{"compound": "Sn2Zr7N6", "space_group": "No. 164", "method": "DFT (r2SCAN)", "mass density [g/cm^3]": 7.19, "cohesive energy E_c [eV atom⁻¹]": 6.56, "DOS at E_F [per eV per atom]": 0.391}
{"compound": "NbZr2N3", "space_group": "No. 139", "system": "neutral vacancy on the N sublattice (VN), N-rich limit", "method": "DFT (r2SCAN)", "formation energy E_f [eV]": 1.47}